DFT results

Calculations on MgAl2HfO6 (R3) with GGA-PBEsol yield a static dielectric constant of 13.1.